compound & space group & system & functional & remark & minimum stable charge [e] \\
\hline
monoclinic hafnium dioxide & P2_1/c & Si_Hf-La_Hf complex & HSE06 hybrid DFT & some electrons of La_Hf–Si_Hf(-3) may be the host's own; shallow levels aren't counted & -3 \\